Simulation summary

Within OFR2, Al2Fe3 in No. 43 (-2.4% biaxial strain in the (010) plane) is found to have a magnetization M of 1.2 μB per atom.
ordered In0.6Al0.4P0.6As0.4 in No. 160 was studied in HSE06 hybrid DFT, where its calculated direct gap Eg,dir equals 1.457 eV.
Within r2SCAN meta-GGA, TiCo2Si6 in P-3m1 (-3% biaxial strain in the (11-20) plane, other dimensions held) (remark: doubtful) is found to have a ΔE vs. the undeformed cell of 32.25 meV per atom.
Within GGA-PBEsol, CaCu2GeTe4 in No. 42 is found to have a V/N of 30 Å3/atom.